Simulation summary

r2SCAN meta-GGA run on Al5P3Sb2 in Imm2, No. 44 finished: mean electron mass = 0.34 electron masses
HSE06 hybrid DFT run on α-Sr2CuB2O6, V_O⁰ (site 2 of 3), 44-atom cell finished: computed gap between filled and empty levels = 1.596 eV, net spin moment of the cell = 2 μB, largest spin moment on one atom = 0.730 μB